Zr2Sb [No. 139] was studied in DFT-r2SCAN, where its elongation of the equilibrium shape equals 1, its flatness of the equilibrium shape equals 1, its share of the equilibrium shape on its main form of face equals 60.2 %, its mean surface energy of the equilibrium shape equals 1.33 J/m², its formation energy of a 5 nm particle equals -0.498 eV per atom and its sphericity of the equilibrium shape equals 0.92.
bilayer Ruddlesden-Popper Sr3Mo2O7 was studied in DFT-r2SCAN, where its elongation of the equilibrium shape equals 1, its flatness of the equilibrium shape equals 1.297, its share of the equilibrium shape on its main form of face equals 38 %, its mean surface energy of the equilibrium shape equals 1.10 J/m², its formation energy of a 5 nm particle equals -2.576 eV per atom and its sphericity of the equilibrium shape equals 0.89.
Sc3InO2 [Pmmn] was studied in DFT-r2SCAN, where its elongation of the equilibrium shape equals 1.2, its flatness of the equilibrium shape equals 1.063, its share of the equilibrium shape on its main form of face equals 34 %, its mean surface energy of the equilibrium shape equals 1.09 J/m², its formation energy of a 5 nm particle equals -2.139 eV per atom and its sphericity of the equilibrium shape equals 0.93.
Within r2SCAN+U, KBrF4 [No. 140] is found to have an elongation of the equilibrium shape of 1.371, a flatness of the equilibrium shape of 1, a share of the equilibrium shape on its main form of face of 58 %, a mean surface energy of the equilibrium shape of 0.18 J/m², a formation energy of a 5 nm particle of -1.731 eV per atom and a sphericity of the equilibrium shape of 0.89.